{"compound": "tetragonal SrIr2GeSi", "space_group": "P4/nmm, no. 129", "method": "r²SCAN", "interband ε2 (0.5 eV)": 48, "interband ε2 (0.75 eV)": 41, "interband ε2 (1 eV)": 37, "interband ε2 (1.25 eV)": 30, "interband ε2 (1.5 eV)": 28, "interband ε2 (2 eV)": 13}
{"compound": "monoclinic FeNbS5 (iron niobium sulfide)", "space_group": "P2_1/m, no. 11", "method": "r2SCAN+rVV10", "electrons per atom (filled shells, Fe 3d)": 6.2, "band centre from the Fermi level (filled shells, Fe 3d) [eV]": -4.14, "electrons per atom (filled shells, Nb 4d)": 3.9, "electrons per atom (filled shells, S 3p)": 4.4, "band centre from the Fermi level (filled shells, S 3p) [eV]": -3.67}
{"compound": "SrScBS4", "space_group": "P21/m", "method": "r²SCAN", "density [g/cm³]": 3.23}
{"compound": "rhombohedral NiCo3Te8 (nickel cobalt telluride)", "space_group": "R-3m, no. 166", "method": "r2SCAN+rVV10", "absorption of a small sphere in water (400 to 700 nm) [μm²/μm³]": 18, "absorption of a small sphere in water (700 to 1350 nm) [μm²/μm³]": 7.0}
{"compound": "Ti6ON2", "space_group": "P-31m", "method": "r²SCAN", "resistivity times mean free path along worst axis [×10⁻¹⁶ Ω m²]": 20.7}
{"compound": "tetragonal LaVO4 (lanthanum vanadium oxide)", "space_group": "I4_1/a, no. 88", "method": "r²SCAN", "elastic constant (C16) [GPa]": -23.4}
{"compound": "monoclinic AgBi3Te5 (silver bismuth telluride)", "space_group": "C2/m, no. 12", "method": "r2SCAN+rVV10", "electrons per atom (filled shells, Ag 4d)": 9.9, "band centre from the valence band top (filled shells, Ag 4d) [eV]": -4.12, "electrons per atom (filled shells, Bi 6s)": 2.0, "band centre from the valence band top (filled shells, Bi 6s) [eV]": -11.13, "electrons per atom (filled shells, Bi 6p)": 2.6, "electrons per atom (filled shells, Te 5s)": 1.9}
{"compound": "tetragonal intermetallic Ba2PdPt3Ga4", "space_group": "P-4m2, no. 115", "method": "r²SCAN", "mean Bader charge (Ba) [e]": 1.30, "mean Bader charge (Pd) [e]": -0.60, "mean Bader charge (Pt) [e]": -1.24, "mean Bader charge (Ga) [e]": 0.43}